ordered Sn0.25Si0.75 (space group Pmma), Sn_i^{0}, supercell of 32 atoms
functional: GGA-PBEsol
mean density of states in a window of roughly ±0.4 eV centred on EF: 0.216 states/eV per atom

NbMoS2Se2 (space group P3m1)
functional: r2SCAN+rVV10
remark: doubtful
mean density of states in a window of roughly ±0.4 eV centred on EF: 0.368 states/eV per atom

ordered W0.5Mo0.5B2 (space group P-6m2)
functional: PET-OMAD-S (machine-learned potential)
K0: 300 GPa

emplectite BiCuS2, (1 0 0) face, film 15.4 angstroms in thickness
functional: PBEsol+D3
computed bandgap energy: 0.27 eV
experiment: bulk BiCuS2 (Pnma): band gap = 1.65 eV (approximate value)

thallium gallium ditelluride (TlGaTe2) (space group I4/mcm)
functional: r²SCAN
a: 8.588 angstrom
lattice parameter c: 6.884 angstrom
mass per unit volume: 6.924 g/cm³
avg. NN distance rNN: 2.852 angstrom
average distance between Ga and its 4 nearest neighbours: 2.656 angstrom
experiment: a = 8.43, c = 6.858 Å (TlSe type, 298 K, X-ray powder diffraction)

L10 AuPd
functional: PET-OMat-S (machine-learned potential)
cell volume per atom: 16.6 Å^3/atom

ordered Sr0.25Ca0.75Pb3 (space group Im-3m), N_i^{0}, vs. pure elements, 32 atoms/cell
functional: GGA-PBE
remark: doubtful
E_form: 3.26 eV

thallium tetrafluoroaluminate (TlAlF4) (space group I4/mcm), Zn_Al, site fraction 1/4
functional: GGA-PBE
a: 5.253 angstrom
lattice parameter c: 13.06 angstrom
average distance from the impurity site to the 6 nearest atoms: 2.030 angstrom
per-atom volume change ΔV/V0: 3.030 %